First-principles data

HSE06 gives interstitial In (In_i) diffusion in monoclinic zirconium(IV) oxide in P2_1/c, monoclinic (path: the lowest for long-range travel within one plane, charge +1) (remark: not checked against measurements) a migration barrier of 2.11 eV.